Formula, Symmetry, Case, Theory, Remark, E_surf with the bulk solid and H₂ molecules as reference states [J/m2]
4H-germanium, -, "(0001) slab, 13.3-Å-thick slab passivated with hydrogen", rev-vdW-DF2, doubtful: it includes the strain energy of another functional's geometry, 0.466
SiGe, "C2/c, no. 15", "(001) slab, 4.8-Å-thick slab passivated with hydrogen", LDA, doubtful: it includes the strain energy of another functional's geometry, -0.087
diamond cubic Si, Fd-3m, "(311) surface, 9.8 Å film, hydrogen-capped", GGA-PBE, -, 0.353